K$_{2}$TaNbO$_{6}$ (R3m, No. 160), Hf$_\text{Nb}$, 1-in-4 replacement | PBEsol (remark: doubtful) | net magnetic moment of the simulation cell (spin only): 0.275 Bohr magnetons | largest local spin magnetic moment μ$_{spin}$: 0.025 Bohr magnetons
Ta$_{7}$TiC$_{8}$ (Pmmm, No. 47) | PBE | unit cell dimension a: 3.154 Å | b lattice parameter: 4.471 Å | length of lattice vector c: 12.61 Å
SnGeS$_{2}$Se$_{2}$ (Pm, No. 6), sheet, thickness of 2 layers | LDA+SOC (remark: doubtful) | ionization potential: 6.3 eV
15R-ZnS (R3m), (11-20) surface, 5.7 Å film | HSE06+D4 | ionization potential: 6.8 eV [lab value: ZnS (phase not stated): ionisation energy = 7.6 eV]
InGaSn4P2 (P-6m2) | LDA | DOS near E$_{F}$ (about ±0.4 eV): 0.432 states/eV per atom
MgCd2Zn3O6 (C2), (100) surface, 15.2 Å film | HSE06 | theoretical min. direct gap: 2.219 eV
rock-salt rubidium chloride, (001)-oriented surface, 13.4 Å slab | r²SCAN | avg. NN distance r$_{NN}$: 3.281 Å | film thickness t from the outermost nuclear positions: 9.882 Å | smallest interatomic separation: 3.274 Å
RuCoNi (P2$_{1}$/m, No. 11) | MACE-MPA-0 (machine-learned potential) (remark: without LO-TO splitting) | highest-frequency Γ mode without LO–TO splitting: 207 cm^-1
2H-SiGe, (10-10)-oriented surface, H-capped slab of thickness 10.3 Å | PBE | ionization potential: 4.4 eV
C49 zirconium disilicide, (001)-oriented surface, 5.5 Å slab | PBE | surface energy γ: 1.6 J/m^2
ZrGeSi$_{4}$N$_{8}$ (Pm, No. 6) | vdW-DF-C09 | theoretical E$_{g}$: 2.6 eV
palladium (Pd), (10-10) film, roughly 14 angstroms thick | r²SCAN | DOS near E$_{F}$ (about ±0.2 eV): 2.029 states/eV per atom
B1 indium monoselenide | PBE | DOS near E$_{F}$ (about ±0.2 eV): 0.514 states/eV per atom | mean magnitude of the group velocity on the Fermi surface: 8.179 10⁵ m/s
InAlGaN3 (Cc) | PBE0@PBE | theoretical E$_{g}$: 3.5 eV
Mo3Ag2 (C2/m) | PBEsol | lowest optical phonon frequency at Γ (imaginary shown as negative): 64.49 cm^-1
SrAlSnH (P3m1, No. 156), (11-20)-oriented surface, 4.5 Å slab | PBEsol | theoretical E$_{g}$: 0.2 eV